ωB97X-D3(BJ) run on gas-phase adduct of Hf(NH2)2I2 with NH3 preceding protonolysis to Hf(NH2)3I and HI, spin-zero state finished: scissile Hf–I bond distance = 2.74 Å, Mayer bond order of the Hf–I bond broken in the reaction = 0.95, scissile H–N bond distance = 1.02 Å, Mayer bond order of the H–N bond broken in the reaction = 0.97, Hf-N internuclear distance for the bond formed in going from reactants to products = 2.45 Å, Mayer bond order of the Hf–N bond formed in the reaction = 0.32